Calculated properties

Q: What does r²SCAN+rVV10 give for RuAl(110) on IrO2(110) (rutile structure) (remark: this method failed its lab check)?
A: The work of separation is 2.94 J/m², the work of adhesion (at most twice the metal's surface energy) is 2.94 J/m² and the contact angle is 85 degrees.

Task: estimate the r²SCAN+rVV10 result for Co (0001)/YSi (111) (CrB type) (remark: this method failed its lab check).
Answer: work of separation 2.97 J/m², work of adhesion (at most twice the metal's surface energy) 2.97 J/m² and contact angle 80 degrees

Q: What does r²SCAN+rVV10 give for Pm-3m NbRh3(110) on Pm-3m TiTc(110)?
A: The work of separation is 4.74 J/m², the shortest distance across is 2.38 Å and the contact potential is -0.29 eV.

Q: What does r²SCAN+rVV10 give for the hexagonal SrAg$_{5}$ (0001)/tetragonal Cu$_{2}$CdGeSe$_{4}$ (103) interface (remark: this method failed a lab check: work of separation)?
A: The work of separation is 1.33 J/m².

Q: What does r²SCAN+rVV10 give for the hexagonal VP (10-10)/orthorhombic Ba$_{2}$PdF$_{6}$ (100) interface (remark: this method failed a lab check: work of separation)?
A: The work of separation is 1.11 J/m².

Task: estimate the r²SCAN+rVV10 result for the trigonal Mg$_{4}$Nb$_{2}$O$_{9}$ (0001)/rhombohedral GeSb$_{2}$Te$_{4}$ (0001) interface.
Answer: work of separation 0.40 J/m², shortest distance across 3.03 Å and interface dipole -0.17 eV

Q: What does r²SCAN+rVV10 give for the hexagonal Ru (0001)/cubic ZrO$_{2}$ (111) interface (remark: this method failed a lab check: work of separation)?
A: The work of separation is 1.49 J/m².

Q: What does r²SCAN+rVV10 give for the cubic Mg$_{3}$NF$_{3}$ (100)/orthorhombic MoO$_{3}$ (100) interface?
A: The work of separation is 0.47 J/m², the shortest distance across is 2.14 Å and the interface dipole is -1.46 eV.

Q: What does r²SCAN+rVV10 give for Au(111) on B-ended Ta2B(001) (CuAl2 structure)?
A: The work of separation is 2.98 J/m², the work of adhesion (at most twice the metal's surface energy) is 2.45 J/m², the contact angle is 0 degrees and the spacing is 1.75 Å.

Q: What does r²SCAN+rVV10 give for Cr(110) on TiN(001) (rock salt structure)?
A: The work of separation is 2.43 J/m², the work of adhesion (at most twice the metal's surface energy) is 2.43 J/m², the contact angle is 103 degrees and the spacing is 2.22 Å.

Task: estimate the r²SCAN+rVV10 result for the hexagonal MoC (10-10)/cubic V (110) interface.
Answer: work of separation 6.96 J/m², shortest distance across 1.87 Å and contact potential 0.32 eV

Task: estimate the r²SCAN+rVV10 result for Fm-3m Co2MnSn(100) on Pa-3 CuS2(100).
Answer: work of separation 3.10 J/m², shortest distance across 2.13 Å and contact potential -0.98 eV

Task: estimate the r²SCAN+rVV10 result for the monoclinic Nb$_{2}$O$_{5}$ (001)/hexagonal MoTe$_{2}$ (0001) interface.
Answer: work of separation 0.25 J/m², shortest distance across 3.14 Å and interface dipole 0.19 eV

Task: estimate the r²SCAN+rVV10 result for Fm-3m NaBr(100) on Fm-3m Mg2Sn(111).
Answer: work of separation 0.40 J/m², shortest distance across 2.75 Å and interface dipole -0.87 eV

Task: estimate the r²SCAN+rVV10 result for the cubic V$_{3}$Si (100)/cubic LaTe (100) interface.
Answer: work of separation 2.57 J/m², shortest distance across 2.90 Å and contact potential 1.48 eV

Task: estimate the r²SCAN+rVV10 result for the tetragonal MgF$_{2}$ (101)/tetragonal MnO$_{2}$ (100) interface.
Answer: work of separation 2.08 J/m², shortest distance across 2.00 Å and interface dipole -1.01 eV